First-principles data

Within PBE force theorem, mean field, NiTcO3 (space group R3c, No. 161) (transition: Néel) is found to have a mean-field Néel temperature from the magnetic force theorem of 731 K.